Simulation summary

palladium aluminum silicide PdAl4Si (R-3m) by r²SCAN → states at the Fermi level per eV per atom of its element (Pd 4d) 0.080, states at the Fermi level per eV per atom of its element (Al 3p) 0.25, states at the Fermi level per eV per atom of its element (Si 3p) 0.17
LaScPd2Si2 (P-3m1) by r²SCAN → volume 19.3 Å³ per atom
La4PdIn intermetallic (C2/c) by r²SCAN → formation energy -0.48 eV per atom
CaMgPb intermetallic (Pnma) by r²SCAN → states at the Fermi level per eV per atom of its element (Ca 3d) 0.051, states at the Fermi level per eV per atom of its element (Pb 6s) 0.002, states at the Fermi level per eV per atom of its element (Pb 6p) 0.023